Computed values

When a (110)-oriented surface of B2 VRu (d_slab = 6.3 Å) is calculated with PBEsol, the surface formation energy is 2.63 J/m².